First-principles data

Zn2GeSe4 [I-4], (103) surface
functional: r2SCAN
remark: may be polar
surface energy per unit area: 0.52 J m-2